Calculated properties

1. 4H-SiC (P63mc), Ir on Si's site, 4H polytype, charge +1, on the Si site with 4 C at 1.88 to 1.89 Å: r²SCAN (remark: such values missed their lab check; the frozen core may make Si's shifts 10 to 20% too large) initial-state Si 2p BE shift vs. the perfect crystal (avg. of 10 atoms, 3.1 Å from defect center) 0.38 eV